Computed values

* post-reaction complex for the gas-phase ligand metathesis ZrCl4 + Ga(CH3)3 → Zr(CH3)Cl3 + Ga(CH3)2Cl, spin singlet: ωB97X-D3(BJ) separation of the gallium and chlorine atoms between which the reaction forms a bond 2.36 Å, Mayer bond order of the Ga–Cl bond formed in the reaction 0.51